{"compound": "monoclinic hafnium oxide", "system": "defect pair of substitutional niobium on the hafnium site and a hafnium vacancy (NbHf–VHf)", "method": "r2SCAN", "remark": "the host may rearrange around Nb_Hf–v_Hf(+1); Nb_Hf–v_Hf can rearrange into a lower defect; the host may rearrange around v_Hf(0)", "E_b for (Nb_Hf-V_Hf) (q = +1) formed from Nb_Hf (q = +1) + V_Hf (q = 0) (positive means attraction) [eV]": 0.35}